First-principles data

## Y6Ge2SbSe3 (C2/m)
r2SCAN+rVV10 results
plasma energy ħω_p: 3.12 eV
r.m.s. Fermi speed: 7.17 ×10⁵ m/s
bulk resistivity × electron mean free path: 36.7 ×10⁻¹⁶ Ω m²
minimum plasma frequency: 2.90 eV
maximum plasma energy ħω_p: 3.31 eV
figure of merit ρλ along the optimal transport axis: 32.5 ×10⁻¹⁶ Ω m²

## Cs2NaUBr6 (Fm-3m)
r2SCAN+U shifted to the HSE06 gap results
zero-frequency electronic refractive index: 1.75
electronic dielectric constant: 3.08
refractive index at 589 nm: 1.81
reciprocal dispersive power: 15
photon energy at which the direct absorption coefficient reaches 1 μm⁻¹: 2.98 eV
calculated absorption threshold measured from the band-gap energy: 0.03 eV

## RbLiNpCl₆ (P-31c)
r2SCAN+rVV10 results
calculated bandgap: 1.87 eV

## LaIrGa₂ (P2₁/m)
r2SCAN meta-GGA results
formation energy: -0.79 eV per atom

## ScTa₂Ru (Immm)
r2SCAN meta-GGA results
unscreened Drude plasma frequency ħω_p: 4.78 eV
smallest principal value of unscreened ħω_p: 3.68 eV
lowest plasmon excitation energy: 14.93 eV
solar absorptance αs (opaque): 42 %
visible light transmittance of a 10 nm film: 14 %
width of the hyperbolic frequency range: 0.00 eV

## TiSn (Pnma)
r2SCAN meta-GGA results
rigidity modulus: 40.3 GPa
modulus of elasticity in tension: 107 GPa
Poisson's ratio: 0.33
volumetric mass density: 6.85 g/cm^3
modulus of hydrostatic compression: 101 GPa
universal anisotropy factor AU: 1.2

## C₄H₇LiO₆ (P2₁/c)
r2SCAN+rVV10 results
elastic stiffness constant C46: 0.2 GPa

## Sc₂Se₂S (Immm)
r2SCAN meta-GGA results
electron effective mass: 0.49 m_e